Calculated properties

Within HSE06 ΔSCF, a Si atom (bonded to 3 O at 1.61 to 1.63 Å and 1 Si at 2.38 Å; 1.3 Å from the defect's centre; 2.3 Å into the amorphous SiO2 from the SiO2/HfO2 interface nearest the channel's upper face) at an O vacancy (charge 0; 2.1 Å into the amorphous SiO2 from the SiO2/HfO2 interface nearest the channel's upper face) in a stack of film of HfO₂ on SiO₂-covered Si(001) (remark: atoms' shifts narrowly missed their lab check; one small model of the interface; the frozen core made Si's shifts 12% too large in test molecules) is found to have a defect-induced shift in the Si 2p binding energy of the same atom of -0.59 eV.
Within HSE06 ΔSCF on r²SCAN geometries, a defect pair of Si incorporated on the Zr sublattice and Ti incorporated on the Zr sublattice in monoclinic zirconium(IV) oxide (charge 0, atom: Si with 4 O at 1.64 to 1.71 Å and 1 Ti at 2.87 Å, part of the defect) (remark: such values missed their lab check; the frozen core may make Si's shifts 10 to 20% too large) is found to have a Si 2p core-level shift with respect to Si_Zr in the 0 charge state of -0.09 eV.
Within r²SCAN ΔSCF on HSE06 geometries, a Si atom (bonded to 4 C at 1.87 to 1.90 Å; 5.8 Å from the defect's centre; 6.4 Å into the 4H-SiC from the interface at the C face (000-1) of 4H-SiC) at interstitial H (charge +1; 4.5 Å into the 4H-SiC from the interface at the Si face (0001) of 4H-SiC) in a stack of 4H-SiC with SiO₂ films on its polar faces (model 3) (remark: atoms' shifts narrowly missed their lab check; one small model of the interface; the frozen core made Si's shifts 12% too large in test molecules) is found to have a Si 2p core-level shift relative to the mean binding energy inside defect-free 4H-SiC of 0.25 eV.
A Si atom (bonded to 3 O at 1.66 to 1.71 Å and 1 Hf at 3.08 Å; 1.3 Å from the defect's centre; 0.7 Å into the amorphous SiO2 from the interface) at an O vacancy (charge 0; 0.6 Å into the amorphous SiO2 from the interface) in a stack of (001)-oriented monoclinic HfO₂ on amorphous SiO₂ was studied in PBEsol ΔSCF on HSE06 geometries (remark: atoms' shifts narrowly missed their lab check; one small model of the interface; the frozen core made Si's shifts 12% too large in test molecules), where its defect-induced shift in the Si 2p binding energy of the same atom equals -1.19 eV, its Si 2p binding-energy shift excluding final-state screening, vs. the same atom with no defect equals -0.62 eV and its final-state relaxation contribution to the Si 2p BE shift vs. the same atom with no defect equals -0.57 eV.
Au incorporated on the Si sublattice in β-trisilicon tetranitride (charge -3, atom: Si with 4 N at 1.62 to 1.77 Å, 3.5 Å from the defect) was studied in r²SCAN ΔSCF (remark: such values missed their lab check; the frozen core may make Si's shifts 10 to 20% too large), where its ΔEB(Si 2p) relative to the perfect crystal equals -2.16 eV, its initial-state component of the silicon 2p XPS chemical shift, referenced to the defect-free host equals -2.11 eV and its final-state contribution to the Si 2p core-level shift relative to the perfect crystal equals -0.05 eV.
A Si atom (bonded to 3 O at 1.62 to 1.65 Å and 1 Ga at 2.48 Å; 1.7 Å from the defect's centre; 1.7 Å into the amorphous SiO2 from the interface at the Ga face (0001) of GaN) at an O vacancy (charge 0; 0.7 Å into the amorphous SiO2 from the interface at the Ga face (0001) of GaN) in a stack of GaN capped with SiO₂ on its polar surfaces was studied in HSE06 ΔSCF (remark: atoms' shifts narrowly missed their lab check; one small model of the interface; the frozen core made Si's shifts 12% too large in test molecules), where its ΔBE(Si 2p) vs. the interior mean of defect-free amorphous SiO₂ equals -1.57 eV.
A Si atom (bonded to 3 O at 1.61 to 1.67 Å and 1 Si at 2.41 Å; 1.5 Å from the defect's centre; 4.2 Å into the amorphous SiO2 from the electrode's outer plane) at an O vacancy (4.1 Å into the amorphous SiO2 from the electrode's outer plane) in a stack of amorphous HfO2 and amorphous SiO2 between TiN(001) electrodes with 1.7 more O per nm² was studied in LAK ΔSCF on r²SCAN geometries (remark: atoms' shifts narrowly missed their lab check; one small model of the interface; the stack has a lower, rebuilt form; the frozen core made Si's shifts 12% too large in test molecules), where its defect-induced shift in the Si 2p binding energy of the same atom equals -0.77 eV.
A Si atom (bonded to 3 O at 1.62 to 1.68 Å and 1 Si at 2.46 Å; 1.4 Å from the defect's centre; 3.5 Å into the amorphous SiO2 from the electrode's outer plane) at an O vacancy (3.9 Å into the amorphous SiO2 from the electrode's outer plane) in a stack of TiN(001)–amorphous SiO₂–TiN(001) junction with O added at an areal density of 1.7 nm⁻² was studied in r²SCAN ΔSCF (remark: atoms' shifts narrowly missed their lab check; one small model of the interface; the frozen core made Si's shifts 12% too large in test molecules), where its defect-induced shift in the Si 2p binding energy of the same atom equals -0.74 eV.
A Si atom (bonded to 3 O at 1.59 Å and 1 F at 1.64 Å; bonded to the added F; 1.7 Å into the amorphous SiO2 from the interface) at an O vacancy with added F (charge +1; 0.5 Å into the amorphous SiO2 from the interface) in a stack of model 2 of an amorphous SiO₂ film on amorphous InGaZnO₄ was studied in PBEsol ΔSCF on HSE06 geometries (remark: atoms' shifts narrowly missed their lab check; one small model of the interface; includes a wider rearrangement of the stack; the frozen core made Si's shifts 12% too large in test molecules), where its defect-induced shift in the Si 2p binding energy of the same atom equals 0.95 eV, its Si 2p binding-energy shift excluding final-state screening, vs. the same atom with no defect equals 0.77 eV and its final-state relaxation contribution to the Si 2p BE shift vs. the same atom with no defect equals 0.18 eV.
A defect pair of Si incorporated on the Hf sublattice and a Li interstitial defect in monoclinic hafnium(IV) oxide (P2₁/c) (charge +1, atom: Si with 5 O at 1.67 to 1.84 Å and 1 Li at 2.43 Å, part of the defect) was studied in PBEsol ΔSCF on r²SCAN geometries (remark: such values missed their lab check; the frozen core may make Si's shifts 10 to 20% too large), where its Si 2p core-level shift with respect to Si_Hf in the 0 charge state equals 0.29 eV.
Within PBEsol ΔSCF on HSE06 geometries, a Si atom (bonded to 2 Si at 2.33 Å and 2 Ge at 2.38 to 2.39 Å; 2.7 Å from the defect's centre; 7.8 Å into the Si0.5Ge0.5 from the interface) at interstitial H (charge -1; 7.5 Å into the Si0.5Ge0.5 from the interface) in a stack of fully strained Si₀.₅Ge₀.₅ epilayer on (001)-oriented silicon (remark: atoms' shifts narrowly missed their lab check; one small model of the interface; the frozen core made Si's shifts 12% too large in test molecules) is found to have a defect-induced shift in the Si 2p binding energy of the same atom of -0.35 eV, a Si 2p binding-energy shift excluding final-state screening, vs. the same atom with no defect of -0.33 eV and a final-state relaxation contribution to the Si 2p BE shift vs. the same atom with no defect of -0.02 eV.
Within PBEsol ΔSCF on HSE06 geometries, a Si atom (bonded to 2 O at 1.63 Å, 1 N at 1.71 Å and 1 S at 2.10 Å; bonded to the added S; 2.7 Å into the amorphous Si4O5N2 from the interface) at an N dangling bond (backed by two Si) with S in place of the N (charge 0; 4.0 Å into the amorphous Si4O5N2 from the interface) in a stack of Si₄O₅N₂/Si(001) interface (remark: atoms' shifts narrowly missed their lab check; one small model of the interface; the frozen core made Si's shifts 12% too large in test molecules; includes this model's interface dipole) is found to have a Si 2p binding energy shift with respect to the average in the interior of defect-free silicon of 2.77 eV, an initial-state term of the Si 2p XPS chemical shift, measured from the mean peak position within the Si layer of the defect-free model of 1.25 eV and a Si 2p final-state shift, referenced to the mean peak position in the interior of the pristine Si of 1.52 eV.
A Si atom (bonded to 4 O at 1.61 to 1.62 Å; bonded to the added O; 3.4 Å into the amorphous SiO2 from the interface) at interstitial O (charge -1; spin moment 1 μB; 4.1 Å into the amorphous SiO2 from the interface) in a stack of SiO₂/Si(001) under 1.5% biaxial compressive strain was studied in HSE06 ΔSCF (remark: atoms' shifts narrowly missed their lab check; one small model of the interface; the mean of any spin-split line; includes a wider rearrangement of the stack; atoms move off their sites; a lower structure may be missing; the frozen core made Si's shifts 12% too large in test molecules; includes this model's interface dipole; not converged with the cell's size), where its Si 2p binding energy shift with respect to the average in the interior of defect-free silicon equals 3.40 eV.
Within HSE06 ΔSCF, a Si atom (bonded to 3 O at 1.60 to 1.64 Å and 1 Si at 2.42 Å; 1.2 Å from the defect's centre; 1.8 Å into the amorphous SiO2 from the interface) at an O vacancy (charge 0; 0.6 Å into the amorphous SiO2 from the interface) in a stack of SiO₂/strained-Si₀.₇₅Ge₀.₂₅(110) (in-plane lattice constant of Si) (remark: atoms' shifts narrowly missed their lab check; one small model of the interface; the frozen core made Si's shifts 12% too large in test molecules; includes this model's interface dipole) is found to have a ΔEB(Si 2p) with respect to the mean EB inside the Si₀.₇₅Ge₀.₂₅ without the defect of 2.58 eV.
Within r²SCAN ΔSCF, a defect pair of Al incorporated on the Si sublattice and the C self-interstitial in 4H-carborundum (4H polytype, charge +3, on the Si site with 4 C at 1.88 to 1.89 Å, atom: Si with 3 C at 1.81 to 1.86 Å, 2.7 Å from the defect) (remark: such values missed their lab check; the frozen core may make Si's shifts 10 to 20% too large) is found to have a silicon 2p core-electron binding energy minus its value at the same site in the defect-free lattice of 1.98 eV, a Si 2p BE shift referenced to the mean over Si sites in the pristine host of 2.00 eV, an initial-state term of ΔEB(Si 2p) (defective minus perfect crystal, same site) of 2.15 eV and a final-state contribution to the Si 2p core-level shift relative to the same site in the perfect crystal of -0.17 eV.
Within PBEsol ΔSCF on HSE06 geometries, a Si atom (bonded to 3 O at 1.62 to 1.67 Å and 1 Si at 2.42 Å; 1.3 Å from the defect's centre; 1.1 Å into the amorphous SiO2 from the SiO2/Hf0.5Zr0.5O2 interface nearest the channel's lower face) at an O vacancy (charge 0; 2.3 Å into the amorphous SiO2 from the SiO2/Hf0.5Zr0.5O2 interface nearest the channel's lower face) in a stack of film of Hf₀.₅Zr₀.₅O₂ on SiO₂-covered Si(001) (remark: atoms' shifts narrowly missed their lab check; one small model of the interface; includes a wider rearrangement of the stack; the frozen core made Si's shifts 12% too large in test molecules) is found to have a defect-induced shift in the Si 2p binding energy of the same atom of -1.01 eV, a Si 2p binding-energy shift excluding final-state screening, vs. the same atom with no defect of -0.64 eV and a final-state relaxation contribution to the Si 2p BE shift vs. the same atom with no defect of -0.37 eV.